Calculated properties

1. low-density amorphous structure of InGaZnO₄ at 5.24 grams per cubic centimetre, O atom (bonded to 2 In and 1 Ga; 2.98 Å from the defect) at an O vacancy holding one H (charge +1; as H on metal; the missing O was bonded to 2 In and 2 Zn; nearest metals In at 2.2 Å, Zn at 2.3 Å, Zn at 3.2 Å, In at 3.3 Å and Ga at 3.5 Å): r²SCAN (remark: such values missed their lab check; a learned potential made the glass; includes a lasting rearrangement of the glass) quadrupole coupling C_Q of ¹⁷O 5.43 MHz, field-gradient asymmetry η 0.19